Ag₃Cu₂Pt₂ in Fmmm; N12 (remark: doubtful: it includes the strain energy of another functional's geometry); energy of mixing from Ag3Cu4 and Ag3Pt4 in the I4/mmm structure -82.53 meV/atom